PBE0-D3(BJ)/SMD//B3LYP-D4 gives the aqueous cleavage of the Si-O bond of Si(OH)3-OSn(OH)3 (a cluster model of a silicate of Sn) by water (3 further explicit waters, in pure water, associative path) (remark: this method missed its lab check; the change with temperature is unreliable; the metal has fewer neighbors than in many solids, so may react far more easily than its film; the metal may hold too few waters; forms with a further bridge, which can be much lower, were left out) a log10 of the per-bond transition state theory rate in s⁻¹ at 80 °C in pure H2O of 3.3 and a log10 of the per-bond transition state theory rate in s⁻¹ at 160 °C in pure H2O of 5.1. harmonic transition-state theory on optB88-vdW//rev-vdW-DF2 gives the reaction Rh(acac)(CO)₂* → Rh(CH₃C(O)CHC(CH₂)O)(CO)₂* + H* on Rh(211) precovered with 7.3 CO per nm² (1.78 nm² cell, acac: acetylacetonate) (remark: the same calculation in rev-vdW-DF2 missed its lab check on clean surfaces' barriers; the barrier may be too high, as the path starts above the reactants' lowest state; may be too fast, as any rise to the separated fragments isn't counted) a log10 of the forward rate constant in s⁻¹ at 200 °C of 5.0, a log10 of the forward rate constant in s⁻¹ at 300 °C of 6.2, a log10 of the forward rate constant in s⁻¹ at 400 °C of 7.1 and a log10 of the probability of reaction per impinging gas molecule at 300 °C, provided the layer does not block it of 0.0. r2SCAN + transition-state theory gives fluorine interstitial (F_i) in amorphous In-Zn oxide with In:Zn = 1:3 (mean over sites) (remark: a learned potential made the glass; not checked against measurements; a lower hop is often missed; one hop doesn't show how mobile it is) a lg of the lowest-barrier F migration-hop rate in s⁻¹, charge -1, at 100 °C of 1.7, a lg of the lowest-barrier F migration-hop rate in s⁻¹, charge -1, at 250 °C of 4.9 and a lg of the lowest-barrier F migration-hop rate in s⁻¹, charge -1, at 400 °C of 6.7. TASK gives As-vacancy defect near the interface between Al₂O₃ and In₀.₅Ga₀.₅As(110) (5.0 Å into the In0.5Ga0.5As from interface 1, the upper (110) face of In0.5Ga0.5As against Al2O3, at a site bonded to 2 Ga + 2 In) (remark: one site in one model; shallow levels aren't counted; includes a wider rearrangement of the stack) a lowest-energy charge state with the Fermi level at the In₀.₅Ga₀.₅As valence band edge of 1 e and a q (EF at In₀.₅Ga₀.₅As CBM) of -1 e. transition-state theory on HSE06-D3(BJ)//r2SCAN+rVV10 gives the etch step (*Ge)3GeF + NH3(g) → (*Ge)3Ge(NH2) + HF(g) (NH3 replacing F) on Ge(111) whose top-layer Ge atoms each carry one F (1.25 nm² cell) (remark: r2SCAN+rVV10 missed its lab check on barriers; the products lie above the transition state; the saddle may be that of another motion) a log10 of the rate in s⁻¹ at which a free site reacts over the barrier with the gas at 1 Torr, 250 °C of 3.7, a log10 of the rate in s⁻¹ at which a free site reacts over the barrier with the gas at 1 Torr, 600 °C of 3.0, a log10(k/s⁻¹) from an intermediate at 25 °C of 5.5, a log10(k/s⁻¹) from an intermediate at 250 °C of 8.7 and a log10(k/s⁻¹) from an intermediate at 600 °C of 10.3. ωB97M-V//ωB97X-D3(BJ) predicts that the vapor-phase reaction of (acetylacetonato)(1,5-cyclooctadiene)iridium with CH₃OH yielding IrH(CH₃O)(acac)(cod) (acac: acetylacetonate, cod: 1,5-cyclooctadiene) has an Eckart tunneling coefficient of the highest-lying transition state at 100 °C of 3.4, an Eckart tunneling coefficient of the highest-lying transition state at 200 °C of 2, an Eckart tunneling coefficient of the highest-lying transition state at 300 °C of 1.6 and an Eckart tunneling coefficient of the highest-lying transition state at 400 °C of 1.4. r2SCAN with a full core hole gives an O atom (of a hydroxyl; neighbours Zn at 1.98 Å (which has 4 O), In at 2.10 Å (5 O); H at 0.973 Å; 0.97 Å from the defect) at interstitial H (charge +1; as a hydroxyl; nearest metals Zn at 2.4 Å, In at 2.6 Å, In at 2.7 Å, In at 2.8 Å and In at 3.4 Å) in amorphous In-Ga-Zn oxide (In:Ga:Zn = 3:1:1) (1 eV broadening, energy scale calibrated to ZnO's measured peak) (remark: such values missed their lab check; a learned potential made the glass) an O K-edge onset energy (σ = 0.25 Mb) of 533.47 eV, an absorption-weighted mean photon energy ⟨E⟩ at the O K edge from 528 to 548 eV of 539.28 eV and an O K-edge absorption peak energy (single peak) of 536.6 eV. DD-PBE0 on HSE06 geometries predicts that B on Si's site next to Ga on Si's site in 4H-SiC (P63mc) (4H polytype, charge -1, spin 1/2, on the hexagonal site of Si and the hexagonal site of Si, about C1 symmetry, nucleus: Si with 4 C at 1.88 to 1.90 Å, 1.89 Å from the atom with the most spin) has a net spin within the atom's Voronoi cell of 0.005 electrons. r2SCAN ΔSCF on r2SCAN+rVV10 geometries gives a C atom (in C2H6N; bonded to 3 H and N; one of 2 alike) of reacted Sn(NMe2)4 (split into C6H18N3Sn (on In) and C2H6N (on P)) on bare, unpassivated (110) InP (coverage 0.68 per nm²) (remark: its lab check passed, but had no case like this; other products may be lower) a C 1s binding energy (referenced to the vacuum level of the adsorbate-free surface, calibrated to one measured line) of 290.47 eV. r2SCAN with a full core hole gives an O atom (neighbours Zn at 2.02 Å (which has 5 O), In at 2.14 Å (6 O), In at 2.24 Å (5 O), In at 2.29 Å (5 O)) in amorphous In-Zn oxide (In:Zn = 5:1) (defect-free, quenched sample 4, 1 eV broadening, energy scale calibrated to ZnO's measured peak) (remark: such values missed their lab check; a learned potential made the glass) an O K-edge onset energy (σ = 0.25 Mb) of 531.62 eV, an absorption-weighted mean photon energy ⟨E⟩ at the O K edge from 528 to 548 eV of 538.12 eV, an O K-edge XANES peak energy (peak 1 of 3) of 533.3 eV, an O K-edge absorption peak energy (2nd of 3 peaks) of 537.5 eV and an E_peak (O K-edge absorption, peak 3 of 3) of 541.9 eV. r2SCAN+rVV10//rev-vdW-DF2 gives RuCl₂(CO)₃* on Si-precovered Ru(0001), 11.8 Si nm⁻² (1.02 nm² cell) (remark: the same calculation in rev-vdW-DF2 missed its lab check on clean surfaces; the surface itself rearranges; an adsorbed state may be short-lived; it may split as it lands; the layer has a lower arrangement that the search missed) an E_ads (negative if bound) of -4.06 eV and a ΔΔE_ads vs. clean surface (positive = weaker binding) of 1.31 eV. DD-PBE0 on HSE06 geometries predicts that C on O's site next to Sc on Hf's site in HfO2 (Pca21) (charge 0, spin 1/2, on the O site with 3 Hf at a mean 2.10 Å, about C1 symmetry, nucleus: Hf with 6 O at 2.09 to 2.36 Å and 1 C at 2.21 Å, 2.21 Å from the atom with the most spin) (remark: this charge is never the stable one; the electron may be partly the host's own) has a net spin within the atom's Voronoi cell of 0.045 electrons. DFT (r2SCAN) gives interstitial H in the SiO₂/Si(111) interface region (0.1 Å into the amorphous SiO2 from interface 1, bonded to 2 Si at charge +1, bonded to 1 Si at charge -1) (remark: one site in one model; a metastable level in HSE06; the same calculation in HSE06 missed its lab check) a thermodynamic charge-state transition energy (+1/0) from the top of the silicon valence band of 0.42 eV. r2SCAN on HSE06 geometries gives Tc on Al's site in wurtzite AlN (P63mc) (charge +1, spin 1/2, about Cs symmetry, nucleus: Al with 4 N at 1.87 to 1.92 Å, 2.97 Å from the atom with the most spin, mean of 2 alike) an aluminum-27 nuclear quadrupole coupling eQV_zz/h of 4.93 MHz and a net spin within the atom's Voronoi cell of 0.003 electrons. r2SCAN+rVV10 gives a surface C atom (bonded to 3 C, and to C of the adsorbate; 0.1 Å above the adsorbate-free surface's top heavy atom; one of 4 alike) beside intact adsorbed pyridine on bare diamond(100) with an (2×1) reconstruction of symmetric dimers (coverage 0.99 per nm²) a length of the shortest carbon–carbon bond of 1.52 angstrom, a length of the longest carbon–carbon bond of 1.59 angstrom and a carbon–carbon bond length to the adsorbed species of 1.56 angstrom. DFT (r2SCAN) gives an added boron atom in amorphous TiN (in one cell, at the highest saddle of the easiest endless path, with nearby atoms N 1.43, Ti 2.33, Ti 2.36, Ti 2.38, Ti 2.38, Ti 2.76, Ti 2.84 Å away, without zero-point energy) (remark: not checked against measurements; the glass itself settled at a site, which makes this unsure; a most stable site has a host atom moved to another place, and a lower one may have been missed; an unconverged hop may be higher; for H in metallic glasses such barriers are mostly above the measured ones; a learned potential made the glass) a diffusion activation energy of 2.32 eV. hybrid DFT (HSE06) predicts that Ga on Hf's site near the interface of amorphous HfO2 on amorphous InGaZn4O7 (1.2 Å into the amorphous HfO2 from interface 2, at a site bonded to 6 O) (remark: one site in one model) has a total spin magnetic moment (q = 0) of 1 Bohr magnetons, a Ga–O bond length, the shortest bond of the Ga atom, in charge state 0 of 1.850 angstrom, an IAO partial charge on Ga (charge state 0) of 0.99 e and a Hirshfeld spin population of the most spin-polarized atom, O, charge state 0 of 0.73 Bohr magnetons. CCSD(T)//ωB97X-D3(BJ) predicts that the gas-phase ligand exchange NbF5 + BBr3 → NbBrF4 + BBr2F (remark: not checked against measurements; its basis overbinds saddles with such heavy atoms, so the barrier is probably too low) has an activation enthalpy at 298 K relative to the separated reactants on the singlet surface of -6.6 kJ/mol. LAK on r2SCAN geometries predicts that an O atom (bonded to 2 In and 2 Ga; to 3 In and 1 Ga without the defect; 2.70 Å from the defect) at interstitial H (charge -1; as H on metal; nearest metals In at 1.8 Å, In at 2.1 Å, Ga at 2.7 Å, In at 3.2 Å and Ga at 3.4 Å) in amorphous In-Ga oxide (In:Ga = 1:1) (remark: such values missed their lab check; a learned potential made the glass; usually not the lowest form at this charge; includes a lasting rearrangement of the glass) has a ¹⁷O C_Q of 2.40 MHz. PBEsol on r2SCAN geometries predicts that solute Ni atoms in orthorhombic TiSi (Pnma) (rich limits set by the pure elements or spontaneous vacancies, ignoring other compounds) (remark: not checked against measurements) has an activation energy for interstitial diffusion at equilibrium under Ti-rich conditions, referenced to the most stable site of 4.11 eV and an activation energy for interstitial diffusion at equilibrium under Si-rich conditions, referenced to the most stable site of 2.80 eV. DFT (LDA) predicts that zinc blende ZnS with Cd on 50% of the cation sites (stress-free, one quasi-random Zn24Cd24S48 cell) (remark: not checked against measurements) has a ΔE vs. wurtzite (B4) of -5.3 meV per formula unit. DD-r2SCAN gives the As–N complex (As(N)–Nᵢ) in hexagonal GaN (net spin 1 μB at charge +2 and 0 μB at charge +1) (remark: it has rearranged away from the named sites; one charge is never the lowest (negative U); the pair isn't bound at some charges) a ΔQ (+2/+1) of 1.88 amu^½ Å and a largest single-atom relaxation between charge states +2 and +1 of 0.14 angstrom. r2SCAN+rVV10 predicts that the band of the Si-N stretch of NH2 bonded to Si (3 modes per cell) at the reacting site before the step N-H* + Si(nPr)(OMe)3 → N-Si(nPr)(OMe)2* + MeOH on β-Si₃N₄(0001) covered with NH₂ (6.0 nm⁻²) and NH (6.0 nm⁻²) (1.5 nm² cell) (remark: such values missed their lab check in r2SCAN+rVV10) has a harmonic wavenumber of the lowest mode in the band of 833 cm^-1, a position of the band's highest-lying mode in the harmonic approximation of 846 cm^-1, a harmonic frequency (E ⊥ surface) of 846 cm^-1 and a harmonic vibrational frequency (E ∥ surface) of 833 cm^-1. DD-RSH-CAM gives Ba on Al's site in InAl3P4 (P-43m) (an ordered alloy) (remark: a charge may not be stable; this method missed its lab check) a double donor level (+2/+1) above Ev of 0.42 eV, a double donor level (+2/+1) below Ec of 2.13 eV, a donor level (+1/0) above Ev of 0.43 eV and a donor level (+1/0) below Ec of 2.12 eV. r2SCAN ΔSCF on r2SCAN+rVV10 geometries predicts that a surface Ti atom (bonded to 5 N and H, and to Si of the adsorbate; 0.1 Å below the adsorbate-free surface's top heavy atom) beside the adsorbed product of the step SiH3(NiPr2) → SiH3* + NiPr2* on bare, unpassivated (100) TiN (coverage 0.86 per nm²) (remark: its lab check passed, but had no case like this; its calibration, in a metal, may not carry over; the product may have lower forms) has a Ti 2p3/2 core-level binding energy relative to EF (calibrated against one experimental peak) of 454.85 eV. DFT-PBEsol predicts that BP (F-43m) (in tension along [110], other stresses relaxed) (remark: not checked against measurements; in r2SCAN an instability sets in before the peak) has a critical engineering strain εc at peak tensile stress of 30 %. hybrid DFT (HSE06) gives a Pt atom occupying a Sc lattice site (PtSc) in cubic Sc₂O₃ (Ia-3) (on the 24d site with 6 O neighbours at a mean 2.12 Å) a lowest stable defect charge state of -3 e. RPBE gives a cluster of 6 Sb atoms on the clean (100) surface of distorted cubic TaN (lowest form found, unreacted with the surface) (remark: the same calculation in r2SCAN+rVV10 missed its lab check; a cluster reacted with the surface in this method; a soft, vacancy-free slab, unlike the real crystal) a per-atom dissociation energy of the supported cluster into isolated adatoms of 0.49 eV. r2SCAN+rVV10//rev-vdW-DF2 predicts that the surface step Ir(acac)3* + H* → Ir(acac)2* + Hacac* on the iridium (100) surface (Hacac: acetylacetone (enol), acac: acetylacetonate) (remark: this method puts whole depositions too far uphill) has a reaction energy at infinite separation of the adsorbed species of -2.37 eV. optB86b-vdW on r2SCAN geometries gives Zr on V's site in VN (P-6m2) (remark: not checked against measurements) a defect formation energy of dissolved Zr, chemical potentials fixed by bulk Zr and bulk V of 1.21 eV. rev-vdW-DF2//r2SCAN+rVV10 gives the etch step (*Ge)(*Si)GeF2 + H(g) → (*Si)GeHF2 + *Ge• (H• breaking the Ge-Ge back bond; once the site has reacted with 1 F2) on fluorine-passivated Si₀.₅Ge₀.₅(100)-2×1 surface with a single F bonded to every dimer atom (at a site with one Ge that starts bonded to F at 1.72, F at 1.78, Si at 2.40 and Ge at 2.43 Å, whose 2.43 Å bond breaks, 1.22 nm² cell) (remark: not checked against measurements; one random arrangement of the alloy) an E_rxn (product minus isolated reactants) of -1.17 eV and a product energy relative to the separated reactants at the best site found of -1.44 eV. RPBE on rescaled r2SCAN geometries gives a free-standing 0.45 nm diameter [10-10] nanowire of TaSi2 (P6222) (9 atoms per repeat, as Ta3Si6) (remark: partly reconstructed from the ideal cut) a N(EF) of 0.548 states/(eV atom).